crystal	symmetry	functional	result
Ni2FeMo	P4/mmm	PET-OMat-S (machine-learned potential)	Hill-averaged shear modulus GH 90.69 GPa; VRH Young's modulus 236.9 GPa; elastic stiffness constant C11 365.5 GPa; elastic stiffness constant C12 76.24 GPa; elastic stiffness constant C13 160.7 GPa; elastic stiffness constant C33 311.5 GPa
BaYbPI	R3m	MACE-MPA-0+D3(BJ) (machine-learned potential)	Hill-averaged shear modulus GH 22.89 GPa; VRH Young's modulus 57.54 GPa; elastic stiffness constant C11 68.47 GPa; elastic stiffness constant C12 20.25 GPa; elastic stiffness constant C13 28.93 GPa; elastic stiffness constant C33 61.62 GPa
IrMnS4	P21/c	MACE-MPA-0 (machine-learned potential)	Hill-averaged shear modulus GH 104.0 GPa; VRH Young's modulus 260.7 GPa
LuNbO4	P2/c	MACE-MPA-0 (machine-learned potential)	Hill-averaged shear modulus GH 61.40 GPa; VRH Young's modulus 161.9 GPa; ν (Hill average) 0.318; longitudinal acoustic velocity (polycrystalline average) 5.498 km s⁻¹; polycrystalline transverse sound velocity 2.841 km s⁻¹; Debye temperature from elastic constants 412.8 K
Ta3Nb3CN2	P3m1	MACE-MPA-0 (machine-learned potential)	Hill-averaged shear modulus GH 78.27 GPa; VRH Young's modulus 214.1 GPa; elastic stiffness constant C11 413.0 GPa; elastic stiffness constant C12 174.3 GPa; elastic stiffness constant C13 198.0 GPa; elastic stiffness constant C33 470.9 GPa
ordered InAs0.5Sb0.5	P-4m2	r2SCAN+D3(BJ)	Hill-averaged shear modulus GH 24.37 GPa; VRH Young's modulus 63.18 GPa; elastic stiffness constant C11 89.03 GPa; elastic stiffness constant C12 25.85 GPa; elastic stiffness constant C13 40.59 GPa; elastic stiffness constant C33 73.12 GPa
1T-HfSe2	P-3m1	PBE+D3(BJ)	Hill-averaged shear modulus GH 27.17 GPa; VRH Young's modulus 65.41 GPa; elastic stiffness constant C11 120.4 GPa; elastic stiffness constant C12 23.57 GPa; elastic stiffness constant C13 8.93 GPa
ordered Al1.5Ga0.5Se3	R3	MACE-MPA-0 (machine-learned potential)	Hill-averaged shear modulus GH 25.38 GPa; VRH Young's modulus 67.50 GPa; elastic stiffness constant C11 111.4 GPa; elastic stiffness constant C12 56.62 GPa; elastic stiffness constant C13 36.16 GPa; elastic stiffness constant C33 115.0 GPa